Within r²SCAN+rVV10, KNbCl6 [R-3] is found to have a density ρ of 2.52 g cm⁻³, a ΔE vs. competing phases of 27 meV per atom and a cohesive energy of the solid of 3.72 eV/atom.
Within r²SCAN+rVV10, K2BaSnTe4 [I-42m] is found to have an electron DOS mass of 0.39 m₀, an electron effective mass in the lightest direction of 0.36 m₀, a maximum directional electron effective mass of 0.44 m₀, a CB to CB+1 separation ΔE at the CBM k-point of 1.64 eV, a valence-band DOS effective mass of 1.17 m₀ and a hole effective mass in the lightest direction of 0.66 m₀.
Within vdW-DF-cx, KBi [Imma] is found to have a V/N of 34.1 Å^3/atom.
Within r2SCAN, ZnP2 [Pna21] (carriers: holes, per-atom: 0.05) is found to have a superconducting critical temperature Tc at a hole concentration of 0.05 per atom in r2SCAN of 8.6 K, a r2SCAN-based critical temperature for superconductivity in anisotropic theory under p-type doping of 0.05 holes per atom of 9.0 K, a λ (r2SCAN, 0.05 holes/atom) of 0.72 and a r2SCAN logarithmically averaged phonon energy ħω_log at a doping of 0.05 holes per atom of 21.9 meV.
perovskite BaHfS3 was studied in HSE06, where its computed Eg (direct) equals 1.67 eV.
AlB2 [P6/mmm] was studied in r2SCAN, where its density ρ equals 3.19 g cm⁻³, its cohesive energy of the solid equals 5.36 eV/atom and its DOS at the Fermi level equals 0.12 per eV per atom. Measurements on AlB2 (P6/mmm) find a density of 3.19 g/cm³ (hexagonal, X-ray).
SrNiPt2Al2 [Cmmm] was studied in r2SCAN, where its E_form equals -0.91 eV/atom.
Within r2SCAN, Ga2Si4O11 [P1] is found to have a V/N of 13.7 Å^3/atom.
Within r²SCAN, for the best-conducting or the mean polarisation, Pt2In3 [P-3m1] (remark: above a zero of ε1 at 1.45 eV that is too damped to count) is found to have a lowest plasmon energy for the most conductive or the average polarisation of 12.25 eV.
Sr2CaMgSn2 [P42/nmc] was studied in r²SCAN+rVV10, where its net magnetization equals 0.00 μB/atom.
Within r2SCAN, TaRu3C [Pm-3m] is found to have an E_form of -0.08 eV/atom.
KSeO2Cl [P21/m] was studied in HSE06, where its computed Eg (direct) equals 2.85 eV.